Computed values

Compound  System  Method  Remark  Result
C at the (20-21)[1-210] symmetric tilt grain boundary in hcp Ru  interstitial, 1.39 solute atoms per nm²  DFT-r2SCAN  -  minimum C-Ru distance 2.05 Å; Bader charge on the carbon solute -0.86 e; solute-induced expansion normal to the boundary (relative to the clean boundary) 0.06 Å
amorphous indium gallium zinc oxide with an atomic ratio of In:Ga:Zn = 1:1:4  O atom (bonded to 2 In and 1 Zn; 1.81 Å from the defect) at interstitial H (charge +1; as a hydroxyl; nearest metals In at 2.5 Å, Zn at 2.5 Å, Zn at 2.5 Å, Zn at 2.7 Å and In at 2.8 Å)  DFT-r2SCAN  such values missed their lab check; a learned potential made the glass; includes a lasting rearrangement of the glass  ¹⁷O quadrupole coupling C_Q (eQV_zz/h) 3.40 MHz; EFG asymmetry parameter η 0.52
clean molybdenum (110) surface  reaction H2 → H* + H* (dissociative adsorption), surface supercell of 1.12 nm²  RPBE//r2SCAN+rVV10  not checked against measurements  pre-reaction adsorption energy, negative when bound -0.20 eV; ΔE$_{rxn}$ from the separated reactants to the product -1.16 eV
gaseous Ti(CF3)Cl3  name: trichloro(trifluoromethyl)titanium  ωB97M-V//ωB97X-D3(BJ)  -  Ti 3d character of the excess-electron orbital in the relaxed anion 78 %; Cl 3p character of the excess-electron orbital in the relaxed anion 14 %; proportion of the additional electron's orbital in the relaxed negative ion not described by the free atoms' occupied shells 7 %; RMS orbital radius of the additional electron in the relaxed negative ion 1.2 Å